DFT results

Task: estimate the r2SCAN meta-GGA result for SnCs₂GeI₆ in Fm3̄m.
Answer: atomic volume 45 Å^3/atom

Q: What does r2SCAN meta-GGA give for PuNbO4 in C2/c?
A: The net magnetization is 0.0 μB/atom.

Task: estimate the r2SCAN meta-GGA result for Al₈Fe₄Mg in I4/mmm.
Answer: calculated electronic band gap 0.0 eV

Q: What does r2SCAN meta-GGA give for MgEuH₄ in Cmc2₁?
A: The theoretical density is 4.27 g/cc, the energy above the convex hull of competing phases is -4 meV/atom and the atomization energy per atom is 2.69 eV per atom.

Q: What does r²SCAN+D4 give for PHF2 in Cm?
A: The theoretical density is 1.94 g/cc.

Task: estimate the r2SCAN meta-GGA result for Co2VSi in Fm-3m.
Answer: maximum local moment m_max 1.20 μB, saturation magnetization 0.78 T, absolute spin polarisation at the Fermi level 100 % and FM stabilisation energy against the most favourable competing order 99 meV per magnetic atom

Q: What does DFT (PBE) give for ErS₂ in P2₁/c (gap: HSE06, wavelength: 589, thickness: 500) (remark: 4f levels left out)?
A: The calculated Kane energy parameter of the lowest vertical band-to-band transition is 0.00 eV.

Q: What does r2SCAN meta-GGA give for NbOF3 in Cmcm?
A: The atomic volume is 13 Å^3/atom.

Task: estimate the HSE06 hybrid DFT result for K2NiF5 in P4/mmm.
Answer: atomic volume 17 Å^3/atom

Q: What does r²SCAN+U give for Rb2Ti3F14 in P321?
A: The atomic volume is 16 Å^3/atom.

Q: What does r2SCAN meta-GGA give for BiRb₃O₄ in P2/c?
A: The net magnetization is 0.0 μB/atom.

Task: estimate the r2SCAN meta-GGA result for Tc₂CaBaO₆ in Cmcm.
Answer: atomic volume 12 Å^3/atom

Task: estimate the r²SCANh result for WBeN₂ in Pnnm.
Answer: atomic volume 9 Å^3/atom

Task: estimate the PET-MAD, harmonic (on a structure that the potential relaxed and DFT didn't) result for BiAgTe₂ in P6₃mc.
Answer: lowest Γ-point optical phonon frequency from a machine-learned potential (negative if imaginary) -4 cm⁻¹, ML-potential frequency of the top Gamma-point phonon excluding the LO shift 151 cm⁻¹, lowest vibrational wavenumber among modes that double the unit cell (machine-learned force field, negative when imaginary) 5 cm⁻¹ and phonon ω_max (MLIP) 151 cm⁻¹

Task: estimate the r2SCAN meta-GGA result for Cu₂LiGe in Fm3̄m.
Answer: G-modulus 45 GPa and Young's modulus (Y) 118 GPa

Task: estimate the PBE0 result for CrMn₃O₆ in Ia3̄.
Answer: net magnetization 0.0 μB/atom